DFT results

| Crystal | Space group | Method | Remark | Highest zone-center phonon [cm⁻¹] |
|---|---|---|---|---|
| NiWF6 | R-3 | PBEsol | without LO-TO splitting | 571 |